r²SCAN predicts that Ga16Os6Sc6Sn (space group Fm-3m) has a ΔEf of -0.5 eV atom⁻¹.
r²SCAN predicts that FeNi15Zn4 (space group P-1) has a mass density of 8.96 g/cc, a ΔE vs. competing phases of 92 meV per atom, an E_coh per atom of 4.05 eV atom⁻¹ and a Fermi-level density of states of 0.96 per eV per atom.
r²SCAN predicts that the (213) surface of MgPt2Zn (space group I4/mmm) has a vacuum work function of 4.3 eV.
r²SCAN predicts that As2CaO6(10-13) surface (space group P6_3/mcm) has an E_surf of 0.9 J/m².
r²SCAN gives K2F (space group P63/mmc) a magnetization M of 0.0 Bohr magnetons per atom.
r2SCAN+rVV10 gives SSiTe (space group I2_12_12_1) a bulk modulus B of 26 GPa.
r2SCAN+U+rVV10 gives CoHfO6Y2 (space group P2_1/c) a magnetization M of 0.0 Bohr magnetons per atom.
r²SCAN gives the (110) surface of Zr3Al (space group Pm-3n) a vacuum work function of 3.7 eV.
r2SCAN+rVV10 predicts that AsGaTeZn (space group Pmn2_1) has an Eb (hydrogenic donor) of 7.0 meV, a donor Bohr radius of 84.2 Å and an ε_static (point-charge screening) of 12.3.
HSE06 predicts that As3Cs2Li3SeW (space group Pc) has a calculated lowest direct bandgap of 1.69 eV and a calculated electronic band gap Eg with SOC included of 1.15 eV.
r2SCAN, against HSE06's band edges gives a Te_I center in Al4Br3I3P2 (space group I-4) a depth of the donor charge transition level from the CBM of 3.08 eV, an acceptor level position above Ev of 1.12 eV, a distance of the deepest charge transition level from the closer band edge of 1.12 eV, a defect PL peak position of 1.55 eV and a classical energy barrier to non-radiative capture at the defect of 1.46 eV.
r²SCAN predicts that Au7Hf2Y(001) surface (space group P4/nmm) has an E_surf of 1.1 J/m².
r²SCAN predicts that Ag3Mg7Al2Te12 (space group I-42m) has a magnetization M of 0.0 Bohr magnetons per atom.
r2SCAN+rVV10 predicts that Ba2F2Se (space group I4/mmm) (face: (0 0 1)) has a minimum surface energy among terminations of the (001) plane of 0.83 J/m².
r²SCAN gives the (01-12) surface of Ho2W3O12 (space group R-3c) (remark: 4f levels left out) an ionization potential (IP) of 8.3 eV.
r²SCAN gives NiOV3(131) surface (space group Cmcm) (remark: perhaps lowered by a distortion) an E_surf of 1.9 J/m².